DFT results

* amorphous SiO2 with 4.1 OH per nm², (diisopropylamino)silane adsorbed, 1.45 nm² cell: rev-vdW-DF2//r2SCAN+rVV10 (remark: not checked against measurements; one patch of a glass that a learned potential made; the reference surface relaxed to a lower form; the slab has a lower form) energy change on adsorption of the intact molecule (negative if bound) -1.06 eV